Calculated properties

DFT (PBEsol) run on monoclinic ZrPd₆Au₂ (space group C2/m, No. 12), neutral palladium monovacancy (next to 4 Au, 5 Pd and 3 Zr), 36-atom simulation cell, with respect to the elemental phases finished: formation energy = 1.71 eV
r2SCAN+D3(BJ) run on monoclinic Sc₆GaN₇ (space group C2/m, No. 12), sulfur incorporated on the nitrogen sublattice (site 4 of 4), on 1 of 21 sublattice sites finished: calculated widest gap near the Fermi level = 0.654 eV, calculated gap between filled and empty levels = 0.000 eV
r2SCAN+rVV10 run on tetragonal YMn₂B₂ (space group I4/mmm, No. 139), neutral manganese monovacancy, 25-atom simulation cell, with respect to the elemental phases finished: formation energy = 2.86 eV
HSE06 hybrid DFT run on hexagonal KZnSb(112̄0) (space group P6₃/mmc, No. 194), 6.7 Å thick finished: calculated band gap = 1.43 eV
DFT (PBEsol) run on TaRhCu4 (space group F-43m), Ir substituting for Rh, 1 in 4 finished: substitution energy = -0.02 eV
HSE06+D3 run on Mo2SSe2Te (space group Cm), sheet, 2 layers finished: mean distance to the nearest neighbour = 2.476 Å, height between the outermost atoms = 10.34 Å, mean spacing of the layers = 6.949 Å
MACE-MPA-0 (machine-learned potential) run on orthorhombic Fe₄Ni₅(010) (space group Immm, No. 71), 13.2 Å thick (remark: doubtful: a label or description may not fit the structure that was computed) finished: surface energy = 2.95 J/m²
DFT (PBEsol) run on monoclinic IrPdSi₂(110) (space group P2₁/m, No. 11), 8.8 Å thick finished: work function = 4.78 eV
DFT-LDA run on monoclinic BaSeS (space group Cc, No. 9) finished: energy of mixing from BaS2 and BaSe2 in the C2/c structure = 18.72 meV/atom
DFT-LDA run on HfFeB4 (space group Cmmm), (110) surface, 11.1 Å film (remark: doubtful: it includes the strain energy of another functional's geometry) finished: surface energy = 3.67 J/m²
PET-MAD-S 1.6 (machine-learned potential) run on monoclinic WTiSiGe₃ (space group C2, No. 5) finished: bulk modulus = 153 GPa
HSE06 hybrid DFT run on hexagonal BaGa₅(112̄0) (space group P6/mmm, No. 191), 9.1 Å thick (remark: doubtful: it includes the strain energy of another functional's geometry) finished: surface energy = 0.56 J/m²
r2SCAN+rVV10 run on tetragonal Co₂ZrSi₂ (space group I4/mmm, No. 139), platinum incorporated on the cobalt sublattice, on 1 of 10 sublattice sites finished: density of states within about 0.4 eV of the Fermi level = 0.488 states/eV per atom
HSE06 hybrid DFT run on trigonal RaSr₂S₃ (space group P3̄m1, No. 164), neutral strontium-on-radium antisite, supercell size: 24 atoms finished: calculated widest gap near the Fermi level = 3.337 eV, calculated gap between filled and empty levels = 3.337 eV
HSE06 hybrid DFT run on tetragonal VMo₄GeSi₂(101) (space group I4/mcm, No. 140), 8.6 Å thick (remark: doubtful: it includes the strain energy of another functional's geometry) finished: surface energy = 2.32 J/m²
DFT (PBEsol) run on ZrMo₂ Laves phase, hafnium incorporated on the zirconium sublattice, on 1 of 8 sublattice sites finished: density of states within about 0.4 eV of the Fermi level = 0.621 states/eV per atom
optB86b-vdW run on rhombohedral Ni₂Se₃ (space group R3̄c, No. 167), neutral nickel monovacancy, supercell size: 30 atoms finished: density of states within about 0.4 eV of the Fermi level = 0.619 states/eV per atom
r2SCAN meta-GGA run on Ti2ZnN (space group P63/mmc), Al substituting for Zn, 1 in 8 finished: density of states within about 0.4 eV of the Fermi level = 0.470 states/eV per atom
DFT (PBEsol) run on trigonal InAl₃PAs₃ (space group P3m1, No. 156), neutral arsenic monovacancy (site 4 of 6), 48-atom simulation cell, with respect to the elemental phases finished: formation energy = 3.79 eV
HSE06 hybrid DFT run on tetragonal Ca₂InGaN₂ (space group P4mm, No. 99), neutral gallium monovacancy, 24-atom simulation cell, with respect to the elemental phases (remark: doubtful: it includes the strain energy of another functional's geometry) finished: formation energy = 3.06 eV
HSE06 hybrid DFT run on SrPdBi2O6 (space group R3), Te substituting for Bi (site 2 of 2), 1 in 8 (remark: doubtful: the cells may differ in a second way, such as a distortion that only some of them made, so their differences needn't come from the stated change) finished: calculated widest gap near the Fermi level = 1.240 eV, calculated gap between filled and empty levels = 1.240 eV
DFT-LDA run on orthorhombic UWB₄ (space group Cmmm, No. 65), strontium incorporated on the uranium sublattice, on 1 of 4 sublattice sites finished: density of states within about 0.4 eV of the Fermi level = 0.746 states/eV per atom, spin polarisation near the Fermi level = 13.44 %, largest spin moment on one atom = 0.461 μB
DFT-LDA run on tetragonal InBi(100) (space group P4/nmm, No. 129), 4.9 Å thick (remark: doubtful) finished: work function = 4.30 eV
WC run on Cd2SiGeP3As (space group P1) (remark: doubtful: it includes the strain energy of another functional's geometry) finished: energy of mixing from Cd2Si2P3As and Cd2Ge2P3As in the C2 structure = -0.112 meV/atom